First-principles data

tetragonal C$_2$CeNZr$_2$ (space group P4/nmm) by r2SCAN meta-GGA -> density 7.08 g/cm³, E$_{compound}$ − E$_{competing}$ phases 57 meV atom⁻¹, E$_{coh}$ per atom 7.07 eV per atom, DOS(E$_F$) 0.40 per eV per atom
orthorhombic Po$_2$Tl (space group Pnnm) by r²SCAN+rVV10 -> density 8.96 g/cm³, E$_{compound}$ − E$_{competing}$ phases 143 meV atom⁻¹, E$_{coh}$ per atom 2.42 eV per atom, DOS(E$_F$) 0.37 per eV per atom
cubic ReW$_3$Zr$_2$ (space group P4$_3$32) by r2SCAN meta-GGA -> density 13.98 g/cm³, E$_{compound}$ − E$_{competing}$ phases -21 meV atom⁻¹, E$_{coh}$ per atom 7.37 eV per atom, DOS(E$_F$) 0.40 per eV per atom
triclinic CuGa$_3$Se$_5$ (space group P1) by r²SCAN+rVV10 -> density 5.35 g/cm³, E$_{compound}$ − E$_{competing}$ phases -3 meV atom⁻¹, E$_{coh}$ per atom 3.61 eV per atom
PdGaGeIr2SiTe3 (space group P21/c) by rev-vdW-DF2 -> density 9.47 g/cm³, E$_{compound}$ − E$_{competing}$ phases 24 meV atom⁻¹
tetragonal AsB$_4$Mn$_{10}$P (space group I422) by r2SCAN meta-GGA -> density 7.07 g/cm³, E$_{compound}$ − E$_{competing}$ phases 46 meV atom⁻¹, E$_{coh}$ per atom 4.32 eV per atom, DOS(E$_F$) 0.54 per eV per atom
orthorhombic Ge$_2$ScZr (space group Amm2) by r²SCAN+rVV10 -> density 6.24 g/cm³, E$_{compound}$ − E$_{competing}$ phases 4 meV atom⁻¹, E$_{coh}$ per atom 5.49 eV per atom, DOS(E$_F$) 0.35 per eV per atom
hexagonal N$_3$TaTi$_2$ (space group P6$_3$/mmc) by r2SCAN meta-GGA -> density 8.95 g/cm³, E$_{compound}$ − E$_{competing}$ phases 17 meV atom⁻¹, E$_{coh}$ per atom 7.01 eV per atom, DOS(E$_F$) 0.32 per eV per atom
trigonal SeTe$_2$ (space group P$\bar{3}$m1) by rev-vdW-DF2 -> density 6.43 g/cm³, E$_{compound}$ − E$_{competing}$ phases 42 meV atom⁻¹, DOS(E$_F$) 0.32 per eV per atom
NbNCl2 (space group C2/m) by r²SCAN+rVV10 -> density 3.52 g/cm³, E$_{compound}$ − E$_{competing}$ phases -8 meV atom⁻¹, E$_{coh}$ per atom 4.96 eV per atom
CaCuAl (space group P-6m2) by r2SCAN meta-GGA -> density 3.39 g/cm³, E$_{compound}$ − E$_{competing}$ phases 104 meV atom⁻¹, E$_{coh}$ per atom 3.38 eV per atom, DOS(E$_F$) 0.57 per eV per atom
trigonal O$_6$Pa$_2$Tl (space group P$\bar{3}$m1) by r²SCAN+rVV10 -> density 9.85 g/cm³, E$_{compound}$ − E$_{competing}$ phases 46 meV atom⁻¹, E$_{coh}$ per atom 6.85 eV per atom